Simulation summary

Task: estimate the r²SCAN with HSE06 band edges + a polaron self-interaction correction result for Si on Se's site in zinc-blende ZnSe (space group F-43m) (in the growth that favours it most, with chemical potentials relative to the elements of 0 eV for Si and -1.7 eV for Se) (remark: not checked against measurements).
Answer: formation energy with Fermi level at valence band top (charge -1) 3.79 eV and formation energy with Fermi level in mid gap 2.58 eV

Task: estimate the r²SCAN with HSE06 band edges result for silicon in an interstitial position (Si_i) in diamond (carbon) (in the growth that favours it most, with chemical potentials relative to the elements of -0.7 eV for Si) (remark: a lower state may be missing; not converged with the cell's size; not checked against measurements).
Answer: formation energy with Fermi level at valence band top (charge 0) 16.84 eV, formation energy with Fermi level at valence band top (charge -2) 25.10 eV and formation energy with Fermi level in mid gap 16.84 eV

Q: What does r²SCAN+rVV10 with HSE06 band edges + a hydrogenic model with r²SCAN's band mass give for zinc in an interstitial position (Zn_i) in alpha-antimony tritelluride (in the growth that favours it most, with chemical potentials relative to the elements of -0.85 eV for Zn) (remark: an unsure finite-size correction; a lower state may be missing; not checked against measurements)?
A: The formation energy with Fermi level at valence band top (charge +1) is 1.34 eV and the formation energy with Fermi level at valence band top (charge 0) is 1.77 eV.

Task: estimate the r²SCAN with HSE06 band edges result for cobalt in an interstitial position (Co_i) in B3 aluminum monophosphide (in the growth that favours it most, with chemical potentials relative to the elements of -0.33 eV for Co) (remark: a lower state may be missing; not checked against measurements).
Answer: formation energy with Fermi level at valence band top (charge +2) 0.39 eV, formation energy with Fermi level at valence band top (charge +1) 0.48 eV, formation energy with Fermi level at valence band top (charge 0) 2.22 eV, formation energy with Fermi level at valence band top (charge -1) 4.26 eV and formation energy with Fermi level in mid gap 1.62 eV

Task: estimate the r²SCAN with HSE06 band edges result for copper in an interstitial position (Cu_i) in yttrium aluminum garnet (Y3Al5O12) (in the growth that favours it most, with chemical potentials relative to the elements of 0 eV for Cu) (remark: a lower state may be missing; not checked against measurements).
Answer: formation energy with Fermi level at valence band top (charge +2) -1.25 eV, formation energy with Fermi level at valence band top (charge +1) 0.75 eV, formation energy with Fermi level at valence band top (charge -1) 12.81 eV and formation energy with Fermi level in mid gap 3.88 eV

Task: estimate the r²SCAN with HSE06 band edges result for silicon in an interstitial position (Si_i) in c-boron nitride (in the growth that favours it most, with chemical potentials relative to the elements of 0 eV for Si) (remark: a lower state may be missing; not checked against measurements).
Answer: formation energy with Fermi level at valence band top (charge +1) 11.06 eV

Task: estimate the r²SCAN with HSE06 band edges result for a molybdenum dopant on an aluminum site (Mo_Al) in α-aluminum trifluoride (space group No. 167) (in the growth that favours it most, with chemical potentials relative to the elements of 0 eV for Mo and -5.07 eV for Al) (remark: not checked against measurements).
Answer: formation energy with Fermi level at valence band top (charge +1) -4.00 eV, formation energy with Fermi level at valence band top (charge 0) 0.59 eV, formation energy with Fermi level at valence band top (charge -1) 10.19 eV and formation energy with Fermi level in mid gap 0.59 eV

Q: What does HSE06 give for interstitial P in HfZrO4 (space group Cmmm) (with the pure elements as reservoirs) (remark: a lower state may be missing; not checked against measurements)?
A: The formation energy with Fermi level at valence band top (charge +3) is -6.80 eV, the formation energy with Fermi level at valence band top (charge -1) is 8.72 eV, the formation energy with Fermi level at valence band top (charge -3) is 16.76 eV, the formation energy with Fermi level at valence band top (charge -4) is 21.56 eV and the formation energy with Fermi level at valence band top (charge -5) is 26.45 eV.

Task: estimate the r²SCAN with HSE06 band edges result for argon in an interstitial position (Ar_i) in β-trisilicon tetranitride (in the growth that favours it most, with chemical potentials relative to the elements of 0 eV for Ar) (remark: a lower state may be missing; not checked against measurements).
Answer: formation energy with Fermi level at valence band top (charge 0) 3.50 eV and formation energy with Fermi level in mid gap 3.50 eV

Task: estimate the r²SCAN+rVV10 with HSE06 band edges result for fluorine in an interstitial position (F_i) in alpha-arsenic(III) selenide (in the growth that favours it most, with chemical potentials relative to the elements of -2.95 eV for F) (remark: a lower state may be missing; not checked against measurements).
Answer: formation energy with Fermi level at valence band top (charge +3) 0.64 eV, formation energy with Fermi level at valence band top (charge +1) 0.59 eV, formation energy with Fermi level at valence band top (charge 0) 1.31 eV, formation energy with Fermi level at valence band top (charge -1) 1.89 eV and formation energy with Fermi level in mid gap 0.89 eV

Task: estimate the r²SCAN with HSE06 band edges result for nickel in an interstitial position (Ni_i) in alpha-calcium difluoride (in the growth that favours it most, with chemical potentials relative to the elements of 0 eV for Ni) (remark: a lower state may be missing; the guest may have taken a host atom's site; not checked against measurements).
Answer: formation energy with Fermi level at valence band top (charge -1) 13.65 eV

Task: estimate the r²SCAN with HSE06 band edges result for S on N's site in wurtzite GaN (space group P63mc) (in the growth that favours it most, with chemical potentials relative to the elements of -1.28 eV for S and -1.03 eV for N) (remark: not converged with the cell's size; not checked against measurements).
Answer: formation energy with Fermi level at valence band top (charge +1) -0.76 eV and formation energy with Fermi level in mid gap 0.84 eV

Task: estimate the r²SCAN+rVV10 with HSE06 band edges result for an aluminum dopant on a molybdenum site (Al_Mo) in 2H-molybdenum(IV) selenide (space group No. 194) (in the growth that favours it most, with chemical potentials relative to the elements of -2.48 eV for Al and -2.27 eV for Mo) (remark: not checked against measurements).
Answer: formation energy with Fermi level at valence band top (charge +1) 3.17 eV, formation energy with Fermi level at valence band top (charge 0) 2.91 eV, formation energy with Fermi level at valence band top (charge -1) 3.42 eV, formation energy with Fermi level at valence band top (charge -2) 4.37 eV, formation energy with Fermi level at valence band top (charge -3) 5.71 eV and formation energy with Fermi level in mid gap 2.72 eV

Q: What does r²SCAN with HSE06 band edges give for a boron dopant on an oxygen site (B_O) in cubic yttrium(III) oxide (in the growth that favours it most, with chemical potentials relative to the elements of -0.95 eV for B and -6.46 eV for O) (remark: not checked against measurements)?
A: The formation energy with Fermi level at valence band top (charge +3) is -8.02 eV, the formation energy with Fermi level at valence band top (charge +2) is -4.53 eV, the formation energy with Fermi level at valence band top (charge +1) is -0.33 eV, the formation energy with Fermi level at valence band top (charge 0) is 3.73 eV, the formation energy with Fermi level at valence band top (charge -1) is 8.15 eV and the formation energy with Fermi level at valence band top (charge -2) is 13.37 eV.

Task: estimate the r²SCAN+rVV10 with HSE06 band edges + a hydrogenic model with r²SCAN's band mass result for sodium in an interstitial position (Na_i) in molybdenite (molybdenum(IV) sulfide) (space group No. 194) (in the growth that favours it most, with chemical potentials relative to the elements of -1.31 eV for Na) (remark: a lower state may be missing; not checked against measurements).
Answer: formation energy with Fermi level at valence band top (charge 0) 1.43 eV

Q: What does r²SCAN+rVV10 with HSE06 band edges give for magnesium in an interstitial position (Mg_i) in α-germanium(II) selenide (in the growth that favours it most, with chemical potentials relative to the elements of -2.57 eV for Mg) (remark: a lower state may be missing; not checked against measurements)?
A: The formation energy with Fermi level at valence band top (charge +2) is 1.34 eV and the formation energy with Fermi level at valence band top (charge +1) is 2.20 eV.

Task: estimate the r²SCAN with HSE06 band edges result for nitrogen in an interstitial position (N_i) in polar orthorhombic zirconium oxide (in the growth that favours it most, with chemical potentials relative to the elements of -1.03 eV for N) (remark: a lower state may be missing; not checked against measurements).
Answer: formation energy with Fermi level at valence band top (charge -3) 15.11 eV and formation energy with Fermi level in mid gap 5.47 eV

Q: What does r²SCAN+rVV10 with HSE06 band edges + a hydrogenic model with r²SCAN's band mass give for Si on In's site in zinc-blende InP (space group F-43m) (in the growth that favours it most, with chemical potentials relative to the elements of 0 eV for Si and -0.36 eV for In) (remark: not checked against measurements)?
A: The formation energy with Fermi level at valence band top (charge 0) is 0.83 eV.

Q: What does r²SCAN with HSE06 band edges give for oxygen in an interstitial position (O_i) in Al3YN4 (space group No. 8) (an ordered alloy, in the growth that favours it most, with chemical potentials relative to the elements of -4.53 eV for O) (remark: a lower state may be missing; the host itself is unstable; the chemical potentials are unsure; not checked against measurements)?
A: The formation energy with Fermi level at valence band top (charge 0) is 3.33 eV, the formation energy with Fermi level at valence band top (charge -1) is 5.69 eV and the formation energy with Fermi level at valence band top (charge -2) is 7.81 eV.

Task: estimate the r²SCAN with HSE06 band edges result for a molybdenum dopant on a germanium site (Mo_Ge) in rutile germanium oxide (space group No. 136) (in the growth that favours it most, with chemical potentials relative to the elements of -0.89 eV for Mo and 0 eV for Ge) (remark: not checked against measurements).
Answer: formation energy with Fermi level at valence band top (charge +2) -2.74 eV, formation energy with Fermi level at valence band top (charge +1) -1.72 eV, formation energy with Fermi level at valence band top (charge 0) 1.04 eV, formation energy with Fermi level at valence band top (charge -1) 5.07 eV and formation energy with Fermi level in mid gap 0.16 eV

Q: What does r²SCAN with HSE06 band edges give for interstitial Ni in bixbyite In2O3 (space group Ia-3) (in the growth that favours it most, with chemical potentials relative to the elements of 0 eV for Ni) (remark: a lower state may be missing; an unsure finite-size correction; not checked against measurements)?
A: The formation energy with Fermi level at valence band top (charge +4) is -3.18 eV and the formation energy with Fermi level at valence band top (charge +3) is -3.00 eV.

Q: What does r²SCAN with HSE06 band edges give for a molybdenum dopant on a dysprosium site (Mo_Dy) in bixbyite dysprosium(III) oxide (on the 8a site with 6 O neighbours at a mean 2.28 Å, in the growth that favours it most, with chemical potentials relative to the elements of -0.26 eV for Mo and -4.51 eV for Dy) (remark: the guest's 4f shell is frozen; not checked against measurements)?
A: The formation energy with Fermi level at valence band top (charge +3) is -7.06 eV, the formation energy with Fermi level at valence band top (charge +2) is -4.98 eV, the formation energy with Fermi level at valence band top (charge +1) is -2.20 eV, the formation energy with Fermi level at valence band top (charge 0) is 1.09 eV, the formation energy with Fermi level at valence band top (charge -1) is 6.51 eV and the formation energy with Fermi level in mid gap is 0.47 eV.

Task: estimate the r²SCAN+rVV10 with HSE06 band edges + a hydrogenic model with r²SCAN's band mass result for boron in an interstitial position (B_i) in rhombohedral dibismuth tritelluride (in the growth that favours it most, with chemical potentials relative to the elements of 0 eV for B) (remark: a lower state may be missing; not checked against measurements).
Answer: formation energy with Fermi level at valence band top (charge 0) 2.77 eV

Q: What does r²SCAN with HSE06 band edges give for copper in an interstitial position (Cu_i) in gallium monoarsenide (in the growth that favours it most, with chemical potentials relative to the elements of 0 eV for Cu) (remark: a lower state may be missing; not checked against measurements)?
A: The formation energy with Fermi level at valence band top (charge +1) is 1.00 eV, the formation energy with Fermi level at valence band top (charge -1) is 4.41 eV and the formation energy with Fermi level in mid gap is 1.68 eV.

Task: estimate the r²SCAN with HSE06 band edges result for a sulfur dopant on an oxygen site (S_O) in alpha-niobium(IV) oxide (on the 16f site with 3 Nb neighbours at a mean 2.04 Å, in the growth that favours it most, with chemical potentials relative to the elements of -1.34 eV for S and -3.52 eV for O) (remark: a lower state may be missing; not converged with the cell's size; not checked against measurements).
Answer: formation energy with Fermi level at valence band top (charge 0) 2.19 eV

Q: What does r²SCAN with HSE06 band edges give for an antimony dopant on an indium site (Sb_In) in ordered In0.125Al0.875N (space group No. 8) (an ordered alloy, with chemical potentials relative to the elements of -0.5 eV for Sb and 0 eV for In) (remark: not checked against measurements)?
A: The formation energy with Fermi level at valence band top (charge +2) is -2.29 eV, the formation energy with Fermi level at valence band top (charge +1) is 0.83 eV, the formation energy with Fermi level at valence band top (charge 0) is 4.22 eV, the formation energy with Fermi level at valence band top (charge -1) is 8.80 eV, the formation energy with Fermi level at valence band top (charge -2) is 13.71 eV and the formation energy with Fermi level in mid gap is 2.24 eV.

Task: estimate the r²SCAN with HSE06 band edges result for a chromium dopant on a germanium site (Cr_Ge) in ordered Ge0.25Si0.75 (space group No. 115) (an ordered alloy, in the growth that favours it most, with chemical potentials relative to the elements of -0.79 eV for Cr and 0 eV for Ge) (remark: the defect may not keep this charge in a larger cell; not checked against measurements).
Answer: formation energy with Fermi level at valence band top (charge -2) 5.37 eV

Q: What does HSE06 give for chromium in an interstitial position (Cr_i) in cuprite (dicopper oxide) (with the pure elements as reservoirs) (remark: a lower state may be missing; a hybrid suits this metal reservoir poorly; not checked against measurements)?
A: The formation energy with Fermi level at valence band top (charge 0) is 2.16 eV.

Task: estimate the r²SCAN with HSE06 band edges result for a carbon dopant on an oxygen site (C_O) in cubic strontium titanium oxide (space group No. 221) (in the growth that favours it most, with chemical potentials relative to the elements of 0 eV for C and -4.55 eV for O) (remark: not checked against measurements).
Answer: formation energy with Fermi level at valence band top (charge +4) -6.90 eV, formation energy with Fermi level at valence band top (charge +2) -1.41 eV, formation energy with Fermi level at valence band top (charge +1) 1.05 eV, formation energy with Fermi level at valence band top (charge 0) 3.90 eV, formation energy with Fermi level at valence band top (charge -1) 6.22 eV and formation energy with Fermi level at valence band top (charge -2) 8.66 eV

Q: What does r²SCAN with HSE06 band edges give for a lanthanum dopant on an aluminum site (La_Al) in aluminium nitride (in the growth that favours it most, with chemical potentials relative to the elements of -2.05 eV for La and -2.23 eV for Al) (remark: not converged with the cell's size; not checked against measurements)?
A: The formation energy with Fermi level at valence band top (charge 0) is 3.15 eV, the formation energy with Fermi level at valence band top (charge -1) is 8.98 eV, the formation energy with Fermi level at valence band top (charge -2) is 15.18 eV and the formation energy with Fermi level in mid gap is 3.15 eV.

Task: estimate the r²SCAN with HSE06 band edges result for a bismuth dopant on a zirconium site (Bi_Zr) in zircon (ZrSiO4) (in the growth that favours it most, with chemical potentials relative to the elements of -1.9 eV for Bi and -9.29 eV for Zr) (remark: not checked against measurements).
Answer: formation energy with Fermi level at valence band top (charge +1) 0.24 eV, formation energy with Fermi level at valence band top (charge 0) 2.02 eV, formation energy with Fermi level at valence band top (charge -1) 4.11 eV and formation energy with Fermi level in mid gap 0.89 eV

Task: estimate the HSE06 result for a carbon dopant on an oxygen site (C_O) in hafnium(IV) silicate (space group No. 141) (with the pure elements as reservoirs) (remark: an unsure finite-size correction; not checked against measurements).
Answer: formation energy with Fermi level at valence band top (charge +6) -5.05 eV